First-principles data

Ta₃Nb₂Fe intermetallic [Cmmm, no. 65]
functional: HSE03
DOS within ~0.4 eV of EF: 1.001 states/eV per atom
DOS spin polarization near EF: 1.28 %
highest spin moment of any atom: 2.829 μB

Sn₂Te₂Se [R3̄m, no. 166], 2D form, 1 layer
functional: rVV10
workfunction: 5.1 eV

HfPd3Al2 [P-3m1], (10-10) surface, 11.5 Å film
functional: r²SCAN
mean nearest-neighbour distance: 2.593 angstrom
slab thickness d between the centres of the outermost atoms: 10.39 angstrom
closest atom–atom distance: 2.484 angstrom

yttrium gold selenide Y₆AuSe₅ [C2/m, no. 12], (010) surface plane, 18.2 Å film
functional: HSE
DOS within ~0.2 eV of EF: 0.305 states/eV per atom

In₃P₂Sb [P3m1, no. 156], neutral P on the Sb site (site 1 of 2), 48-atom cell, from the pure elements
functional: rev-vdW-DF2
remark: doubtful: it includes the strain energy of another functional's geometry
formation energy E_f: -0.5 eV

FeCo2Ni [P4mm]
functional: HSE
DOS within ~0.2 eV of EF: 0.476 states/eV per atom
DOS spin polarization near EF: -61.63 %
highest spin moment of any atom: 3.092 μB

ZnPS3, neutral S vacancy (site 2 of 3) in a sheet, 30-atom cell, from the pure elements
functional: DFT-LDA
remark: doubtful: it includes the strain energy of another functional's geometry
formation energy E_f: 1.8 eV

Sr₂AuZn₅ intermetallic [P2₁/m, no. 11], Li atom occupying an Au lattice site, 1 in 4
functional: PET-MAD-S 1.6 (machine-learned potential)
substitutional energy: 1.5 eV

Ta₂W intermetallic [P3̄m1, no. 164], (112̄0) surface plane, 9.1 Å film
functional: optB88-vdW
remark: doubtful: it includes the strain energy of another functional's geometry
surface energy per unit area: 2.8 J m-2

Ni₂Sn₃ intermetallic [R3̄c, no. 167]
functional: GGA-PBEsol
DOS within ~0.2 eV of EF: 0.480 states/eV per atom

Mg₈Ag₆Sn intermetallic [R3̄, no. 148], (101̄1) surface plane, 12.8 Å film
functional: DFT-LDA
workfunction: 4.3 eV

scandium carbide Sc₃C₂ [P3̄m1, no. 164], S atom occupying a C lattice site, 1 in 14
functional: GGA-PBEsol
substitutional energy: -3.2 eV

magnesium silver fluoride MgAgF₄ [P2₁/c, no. 14], neutral O in an interstitial position, 24-atom cell, from the pure elements
functional: r²SCAN
remark: doubtful: it includes the strain energy of another functional's geometry
formation energy E_f: 2.3 eV

TiP2O6F2 [P-3], sheet, 1 layer
functional: r2SCAN+D3(BJ)
E_f: -2.8 eV/atom

BaIrO3 [C2/c], Sc substituting for Ba (10-fold site), 1 in 6
functional: r²SCAN
DOS within ~0.4 eV of EF: 0.553 states/eV per atom

Ti₃Si₄C₇ [R3m, no. 160], Al atom occupying a Si lattice site (site 4 of 4), 25% Al
functional: mBEEF
remark: doubtful
total spin moment ms of the cell: 0.491 μB
highest spin moment of any atom: 0.211 μB

BaCdS2 [Pnma], (001) surface, 6.9 Å film
functional: HISS
calculated smallest direct gap: 3.555 eV

yttrium antimonide Y₅Sb₃ [P6₃/mcm, no. 193], Pb atom occupying a Sb lattice site, 1 in 12
functional: PET-OMat-S (machine-learned potential)
substitutional energy: 1.0 eV

thallium tin chloride TlSnCl₃ [R3c, no. 161], Ga atom occupying a Sn lattice site, 1 in 6
functional: HSE
calculated largest energy gap near the Fermi level: 0.994 eV
calculated HOMO-LUMO energy gap ΔEHL: 0.000 eV

scandium lead bismuth oxide ScPb₂BiO₆ [P2₁/c, no. 14], (010) surface plane, 11.7 Å film
functional: DFT-LDA
electron affinity: 5.0 eV

InGeS3 [C2/m]
functional: MS-PBEl
calculated smallest direct gap: 1.191 eV

Hf₂ZrS₂Se₄ [C2/m, no. 12], 2D form, 2 layers
functional: MACE-MPA-0+D3(BJ) (machine-learned potential)
cleavage energy: 0.4 J m-2

TiV4Mo3 [P4/mmm], neutral Ti-on-V antisite, 32-atom cell, from the pure elements
functional: HSE
remark: doubtful: it includes the strain energy of another functional's geometry
formation energy E_f: 0.2 eV

In₄NP₃ [P3m1, no. 156], (112̄0) surface plane, 8.0 Å film
functional: HSE
electron affinity: 4.1 eV

MgY₃Rh₈ intermetallic [Cm, no. 8], neutral vacant Rh site (site 1 of 4), 36-atom cell
functional: r2SCAN+SOC
DOS within ~0.4 eV of EF: 0.739 states/eV per atom

barium tantalum nitride Ba₂TaN₃ [C2/c, no. 15], (001) surface plane, 19.7 Å film
functional: rev-vdW-DF2
valence band maximum below the vacuum level: 3.7 eV

Mg₂Cd₂S₃Te [P3m1, no. 156], (112̄0) surface plane, 4.2 Å film
functional: sX-LDA
electron affinity: 3.5 eV

Cu₂SnS₂Se [Cmc2₁, no. 36], (110) surface plane, 17.3 Å film
functional: HLE17
calculated smallest direct gap: 0.229 eV

Hg₃ZnSeTe₃ [Pmm2, no. 25], In atom occupying a Hg lattice site (next to 2 Se and 2 Te), 1 in 12
functional: r²SCAN
unit-cell parameter a: 4.524 angstrom
b: 8.977 angstrom
c-axis lattice parameter: 6.407 angstrom
mean distance between the dopant and its 4 nearest neighbours: 2.757 angstrom
ΔV_atom/V_atom: 1.020 %

PtAu₄ intermetallic [I4/m, no. 87], neutral Pt self-interstitial, 30-atom cell
functional: r²SCAN
maximum change in position of a host atom: 1.184 angstrom

Pt₄In intermetallic, slab cut parallel to the (100) plane, about 9 Å thick ({310} on the underlying cubic axes), with Ni for the outermost Pt
functional: PBEsol+SOC
magnetization M: 0.1 μB/atom

ordered Sc₀.₈Ga₀.₂N [Immm, no. 71], (010) surface plane, 8.9 Å film
functional: GGA-PBEsol
electron affinity: 3.4 eV